First-principles data

transition-state theory on rev-vdW-DF2//r2SCAN+rVV10 predicts that the reaction MoOCl3* + H2 → MoHCl3(OH)* on product surface of O-H* + MoOCl<sub>4</sub> → O-MoOCl<sub>3</sub>* + HCl on methylated amorphous SiO<sub>2</sub> (a model for SiOCH with 2.8 Si-CH<sub>3</sub> and 1.4 OH per square nanometer) (cell footprint 1.45 nm², gas pressure set to 10 Pa) (remark: not checked against measurements; one patch of a glass that a learned potential made; the product can fall back, so it assumes a further step that takes 1 s; the reference surface relaxed to a lower form; the slab may have a lower form; with estimated vibrations) has a log10(net TOF / s⁻¹) at 150 °C, without competing reactions of -21.5, a log10(net TOF / s⁻¹) at 250 °C, without competing reactions of -19.5, a log10(net TOF / s⁻¹) at 350 °C, without competing reactions of -18.3 and a log10(net TOF / s⁻¹) at 450 °C, without competing reactions of -17.4.

transition-state theory on rev-vdW-DF2//r2SCAN+rVV10 predicts that the reaction O-H* + Hf(NEtMe)4 → O-Hf(NEtMe)3* + HNEtMe (Hf(NEtMe)4 = tetrakis(ethylmethylamido)hafnium) at a full inhibitor layer of trimethoxy(propyl)silane (bound by Si(nPr)(OMe)3 + H* → SiC5H13O2* + CH4O; 2.5 per nm²), less one molecule per cell, on a-HfO<sub>2</sub> with a surface OH coverage of 6.7 per nm² (cell footprint 1.19 nm², gas pressure set to 10 Pa) (remark: not checked against measurements; crowded by its periodic images; one patch of a glass that a learned potential made; with estimated vibrations) has a log10(net TOF / s⁻¹) at 150 °C, without competing reactions of -13.7, a log10(net TOF / s⁻¹) at 250 °C, without competing reactions of -12.3 and a log10(net TOF / s⁻¹) at 350 °C, without competing reactions of -11.4.